Crystal  Space group  System  measured  Theory  Remark  Result
CuGaTe2  P3m1  -  CuGaTe2 (chalcopyrite, I-42d): Young's modulus 60.4 GPa (ultrasound)  GGA-PBEsol  -  density of states within about 0.4 eV of the Fermi level 0.254 states/eV per atom; shear modulus (Hill average) 17.59 GPa; Young's modulus (Hill average) 47.56 GPa; elastic constant C11 75.26 GPa; elastic constant C12 50.23 GPa; elastic constant C13 30.99 GPa
CoW₃B₃  Cmcm  substitutional Nb on the W site (15-fold site), substitution level 1/18  -  HSE12s  -  density of states within about 0.4 eV of the Fermi level 0.318 states/eV per atom
Zn₃Ir₂Ti₃  P6̄2m  -  -  HSEsol  -  density of states within about 0.4 eV of the Fermi level 0.481 states/eV per atom
Al₃Ni₂PdHf₃  P6̄2m  substitutional Co on the Ni site, doped with 16.7% cobalt  -  GGA-PBEsol  -  density of states within about 0.4 eV of the Fermi level 0.462 states/eV per atom
Ta₁₀Ge₅Si  I422  -  -  r2SCAN+rVV10  -  density of states within about 0.4 eV of the Fermi level 0.365 states/eV per atom
C15 Cr₂Ti  -  substitutional Sb on the Ti site, doped with 25% antimony  -  rev-vdW-DF2  -  density of states within about 0.4 eV of the Fermi level 0.720 states/eV per atom
Mo₂WC₃  P6̄2m  substitutional P on the C site, substitution level 1/18  -  r²SCAN  -  density of states within about 0.4 eV of the Fermi level 0.186 states/eV per atom
Cu₈Y₃Mg  Cm  neutral missing Cu atom (site 1 of 4), 36-atom host supercell  -  HSE12s  -  density of states within about 0.4 eV of the Fermi level 0.500 states/eV per atom
CdI2-type TiTe₂  -  -  -  r2SCAN-L  -  density of states within about 0.4 eV of the Fermi level 0.513 states/eV per atom
TiHfP  P31m  neutral missing P atom (next to 3 Hf and 6 Ti), 27-atom host supercell  -  EV93  -  density of states within about 0.4 eV of the Fermi level 0.608 states/eV per atom
Nb₂HfC₂  C2/m  substitutional Mo on the Nb site, substitution level 1/14  -  HSE  -  density of states within about 0.4 eV of the Fermi level 0.232 states/eV per atom
Pd₆TaTe  P4/mmm  substitutional Pt on the Pd site (next to 8 Pd and 4 Ta), substitution level 1/24  -  GGA-PBEsol  -  density of states within about 0.4 eV of the Fermi level 0.537 states/eV per atom
Al₃Pt₄La₂Si  C222  substitutional Ga on the Pt site (site 3 of 3), substitution level 1/12  -  r2SCAN+D3(BJ)  -  density of states within about 0.4 eV of the Fermi level 0.524 states/eV per atom
Ru₅CrSi₄  P4/mmm  -  -  r2SCAN+rVV10  not the ground state  density of states within about 0.4 eV of the Fermi level 0.334 states/eV per atom; spin polarisation near the Fermi level 51.58 %; largest spin moment on one atom 2.671 μB
Al₂Cu₂AgPt₃  Pmmm  -  -  r²SCAN  -  density of states within about 0.4 eV of the Fermi level 0.240 states/eV per atom
AlZrHf₄  P6̄  -  -  rMS-RPBEl  -  density of states within about 0.4 eV of the Fermi level 0.816 states/eV per atom; energy of mixing from Hf5Al and Zr5Al in the P-62m structure 3.101 meV/atom